Formula	Space group	Theory	E_form [eV atom⁻¹]	expt.
YSc2AlC	P4/mmm	DFT (r2SCAN)	-0.62	-
Ga5 Pd1 Sc1	P4/mmm	DFT (r2SCAN)	-0.49	-
Am1 Na2 Se3	C2/m	r2SCAN+rVV10	-1.42	-
Li3MnSbO6	C2	r2SCAN+U	-2.03	-
Al5 Au2 Y1	Immm	DFT (r2SCAN)	-0.51	-
Al1 Mg2 Pt2	C2/c	DFT (r2SCAN)	-0.88	-
Br6 Cs2 In1 K1	P2_1/c	r2SCAN+rVV10	-1.66	-
Co1 Dy2 Ge2	C2/m	DFT (r2SCAN)	-0.78	-
Rb2LaUSe4	P2/m	r2SCAN+rVV10	-1.85	-
Na2CuCrF7	Pnma	r2SCAN+U	-2.75	-
Cl2 O1 U1	Pbam	r2SCAN+U	-2.74	formation enthalpy = -252 kcal/mol (298 K)
Al5 In1	C2/m	DFT (r2SCAN)	0.12	-
copper phosphate	P-1	DFT (r2SCAN)	-1.67	formation enthalpy = -2231.4 kJ/mol, or -1.779 eV/atom (298 K)
Li1 O6 Sc1 Si2	P2_1/c	DFT (r2SCAN)	-3.17	-
La2Au2Zn15	R-3m	DFT (r2SCAN)	-0.34	-
Sr4Pd2Au	Cm	DFT (r2SCAN)	-0.60	-
Li3FeO4	P2/c	r2SCAN+U	-1.81	-
Ba1 Ge2 O7 Ti1	C2	DFT (r2SCAN)	-2.46	-
C14H16N14Zn	C2/m	r2SCAN+rVV10	0.04	-
YRhAl4	Cmcm	DFT (r2SCAN)	-0.72	-
Ga1 Ge2 Sc2	Immm	DFT (r2SCAN)	-0.69	-
Cu1 Ga1 Pd1 Ti1	F-43m	DFT (r2SCAN)	-0.48	-
Ba2 S8 Ti3	C2/m	r2SCAN+rVV10	-1.77	-
Y2SbAs	P63/mmc	r2SCAN+rVV10	-1.57	-